Hf1 Sr2 Te4 (010) surface (Pbam, #55), 13.1 Å film; PBEsol; electron affinity (EA) 3.82 eV
V2 W5, (001) thin film, about 14 Å thick ({310} on the underlying cubic axes), with Cr for the outermost W; WC (remark: doubtful); density of states N(E) averaged over approximately EF ± 0.2 eV 0.764 states/eV per atom; spin polarization near the Fermi level -0.78 %; maximum local spin moment 1.751 μ_B
In4S3Se3 (C2); PBEsol; density of states N(E) averaged over approximately EF ± 0.4 eV 0.280 states/eV per atom
Ca1 Ga1 Rh2 Si1 (P4/nmm, #129), Zn_Ga defect, 1 in 6; HISS; density of states N(E) averaged over approximately EF ± 0.4 eV 0.249 states/eV per atom
WRu2Ni (P4/mmm), neutral N interstitial, 32-atom cell, from the pure elements; HSE06 (remark: doubtful: it includes the strain energy of another functional's geometry); defect formation energy 1.01 eV
C49 HfGe₂; r²SCAN; E_f -0.48 eV atom⁻¹
C1 Ge6 Si5 (Pm, #6), As_Si defect (site 2 of 5), 1 in 10; r²SCAN; a-axis length 6.621 angstrom; unit cell dimension b 3.849 angstrom; cell length c 9.321 angstrom; avg. dopant–NN distance (4 neighbors) 2.450 angstrom; change in average atomic volume 0.721 %
Ba1 Bi1 Cd1 F1, (100) thin film, about 9 Å thick (on the ordered crystal's own axes); HSE06; electron affinity (EA) 2.19 eV
Ca1 Ga2 Sr1, (010) thin film, about 8 Å thick (on the ordered crystal's own axes), with Mg for the outermost Ca; PBEsol; workfunction 3.10 eV
Ba3 O8 Pb1 V2 (Amm2, #38); MACE-MPA-0 (machine-learned potential); volume per atom 15.6 Å³/atom
LaO, (110) film, about 10 Å thick, with Nd for the outermost La; PBEsol; density of states N(E) averaged over approximately EF ± 0.2 eV 1.224 states/eV per atom; spin polarization near the Fermi level 60.24 %; maximum local spin moment 3.132 μ_B
Co4Ni3 (Immm), (100) surface, 6.1 Å film; r²SCAN; density of states N(E) averaged over approximately EF ± 0.2 eV 0.731 states/eV per atom; spin polarization near the Fermi level -72.38 %; maximum local spin moment 2.105 μ_B
GdTaO4 (P2/c); PBEsol; maximum local spin moment 6.784 μ_B
scheelite-type BaWO₄ (I4₁/a, #88); PBEsol+SOC; theoretical largest energy gap near the Fermi level 4.615 eV; theoretical highest occupied to lowest unoccupied eigenvalue gap 4.615 eV
C1 Hf4 N5 Ti2 (P3m1, #156), neutral V_N defect (site 1 of 5), 48-atom cell, from the pure elements; HSE06 (remark: doubtful: it includes the strain energy of another functional's geometry); defect formation energy 2.79 eV
F1 Ga1 S1 (P3m1, #156), two-dimensional crystal, 1 layer; HISS (remark: doubtful); electron affinity (EA) 2.85 eV
Ni4 Si1 Sn7 Sr4 (Cm, #8); PBEsol; E_f -0.53 eV atom⁻¹
HfIrSn, (110) film, about 9 Å thick; r²SCAN; workfunction 4.13 eV
Cr2 In1 Se4 (I4₁/amd, #141), Cd_In defect, 1 in 4; HISS; density of states N(E) averaged over approximately EF ± 0.4 eV 0.104 states/eV per atom; spin polarization near the Fermi level 92.42 %; total spin moment ms of the cell 26.96 μ_B; maximum local spin moment 3.618 μ_B
Ag2 Al1 S4 Sb1 (P1, #1); DD-r²SCANH; theoretical largest energy gap near the Fermi level 1.939 eV; theoretical highest occupied to lowest unoccupied eigenvalue gap 1.939 eV
Au3 La1 Sr1 (001) surface (Cmcm, #63), 9.1 Å film; HSE06 (remark: doubtful: it includes the strain energy of another functional's geometry); surface energy 0.81 J m-2
Au2 La1 (110) surface (Imma, #74), 7.8 Å film; HSE06 (remark: doubtful: it includes the strain energy of another functional's geometry); surface energy 0.95 J m-2
Fe4 Ni1 Pd4 (001) surface (I4/mmm, #139), 3.6 Å film; HSE06 (remark: doubtful: it includes the strain energy of another functional's geometry); surface energy 1.56 J m-2
HgZn3SeTe3 (R3m); PBEsol; G_Hill 20.43 GPa; Hill Young's modulus EH 53.88 GPa; C11 78.79 GPa; C12 34.12 GPa; C13 31.89 GPa
Al3 Pd1 Sc3 Si2 (10-10) surface (P-62m, #189), 17.1 Å film; r²SCAN; surface energy 1.42 J m-2
Br2 Cl2 Cs1 F2 K1 Si1 (F222, #22); HSE06; mass per unit volume 2.973 g/cm3; mean nearest-neighbour distance 2.375 angstrom; a-axis length 9.747 angstrom; unit cell dimension b 10.14 angstrom; cell length c 10.60 angstrom; mean separation ⟨d⟩ between cesium and its 12 closest neighbors 3.631 angstrom
InAl6P4As3 (R3m), S substituting for P (site 3 of 4), 1 in 12; SevenNet-l3i5+D3(BJ) (machine-learned potential); substitution energy -0.65 eV
Au7 Pd5 (100) surface (C2/m, #12), 19.3 Å film; PBEsol; workfunction 5.32 eV
ZnPo (F-43m), neutral Zn vacancy, 32-atom cell, Po-rich; r²SCAN; defect formation energy 0.98 eV
Co4 Ge3 Nb4 Si1 (P-43m, #215); r²SCAN; me* 0.26 m0
As2 Ga3 P1, (010) thin film, about 10 Å thick ({10-10} on the underlying hexagonal axes); HSE06; theoretical direct gap Eg,dir 1.844 eV
Bi1 F1 Sr1 Zn1 (P4/nmm, #129), Si_Bi defect, 1 in 8; PET-OMat-S (machine-learned potential); substitution energy 0.13 eV